Calculated properties

## TaC in Fm-3m, dissolved Bi, rich limits set by the pure elements or spontaneous vacancies, ignoring other compounds
DFT-r2SCAN results
remark: this method missed its lab check; this route is in doubt
equilibrium E_a for Ta-vacancy-assisted diffusion from the ground-state site, Ta-rich: 7.42 eV
equilibrium activation energy for diffusion by the Ta vacancy mechanism, relative to its most stable site (C-rich limit): 6.79 eV

## TaN (tantalum mononitride) in P6̄m2, hexagonal, Sb impurity, chemical potentials bounded by the elemental phases or spontaneous vacancy formation, competing compounds not considered
PBEsol on r²SCAN geometries results
remark: the same calculation in r2SCAN missed its lab check
equilibrium E_a for Ta-vacancy-assisted diffusion from the ground-state site, Ta-rich: 7.00 eV
equilibrium activation energy for diffusion by the Ta vacancy mechanism, relative to its most stable site (N-rich limit): 4.33 eV